Simulation summary

At the r²SCAN level, tetragonal Al₂CTe [P4̄m2] shows an energy of formation of -0.15 eV per atom.

According to MS-PBEl, ZnGePAs [Cc] has an energy of formation of -0.18 eV per atom.

According to MACE-MPA-0 (machine-learned potential), HfNb2Ru3N6 [P312] has an energy of formation of -0.43 eV per atom.

According to PET-MAD-S 1.6 (machine-learned potential), C40 TaSi2 [P6422] has an energy of formation of -0.46 eV per atom. Measurements on it find a formation enthalpy of -0.412 eV/atom (hexagonal, 298 K).

According to PBEsol, monoclinic ordered LiAlSe₀.₅Te₁.₅ [C2] has an energy of formation of -0.76 eV per atom.

At the MACE-MPA-0 (machine-learned potential) level, Zr2Fe [Cmcm] shows an energy of formation of -0.08 eV per atom.

At the PBEsol level, monoclinic Ta₃Mo₅ [C2] shows an energy of formation of -0.15 eV per atom.

At the LDA level, hexagonal VFeSb [P6₃/mmc] (remark: doubtful) shows an energy of formation of -0.04 eV per atom.

At the r2SCAN+D3(BJ)-ATM level, pyrochlore indium digermanate shows an energy of formation of -1.88 eV per atom.

At the HSE06 level, orthorhombic Ta₂W₃C₅ [Amm2] (remark: doubtful: it includes the strain energy of another functional's geometry) shows an energy of formation of -0.20 eV per atom.

According to PET-MAD-S 1.6 (machine-learned potential), rhombohedral RbBaF₃ [R3c] has an energy of formation of -3.62 eV per atom.

At the PBEsol level, monoclinic ordered Mo₀.₇₅W₀.₂₅O₃ [Cm] shows an energy of formation of -2.03 eV per atom.

According to SevenNet-0 (machine-learned potential), PdAg [P-6m2] has an energy of formation of -0.04 eV per atom.

According to r2SCAN+rVV10, orthorhombic In₆P₂As₃Sb [Pmm2] has an energy of formation of -0.31 eV per atom.

At the PBEsol level, K2NaLiSSe [Pmm2] shows an energy of formation of -1.14 eV per atom.

At the HSE06 level, orthorhombic NaScH₄ [Cmcm] (remark: doubtful: it includes the strain energy of another functional's geometry) shows an energy of formation of -0.24 eV per atom.

According to LDA, monoclinic ordered In₀.₄Al₀.₆As₀.₈Sb₀.₂ [Cm] has an energy of formation of -0.32 eV per atom.

According to optB86b-vdW, trigonal TiIrAl₃ [P3m1] has an energy of formation of -0.49 eV per atom.

At the PBEsol+D3 level, hexagonal LaFI₂ [P6₃/mmc] shows an energy of formation of -2.76 eV per atom.

At the r²SCAN level, rhombohedral Ba₂FeGa [R3m] shows an energy of formation of -0.01 eV per atom.

At the PBEsol level, trigonal InB₂P₂Sb [P3m1] shows an energy of formation of 0.23 eV per atom.

According to HSE06, tetragonal Al₂GeO [I4̄2d] (remark: doubtful: it includes the strain energy of another functional's geometry) has an energy of formation of -0.94 eV per atom.

At the PET-OMat-S (machine-learned potential) level, orthorhombic MoCoRh₅Al [Pmmm] shows an energy of formation of -0.35 eV per atom.

According to TPSS, orthorhombic Sc₂BiSbO₈ [Immm] (remark: doubtful: it includes the strain energy of another functional's geometry) has an energy of formation of -2.19 eV per atom.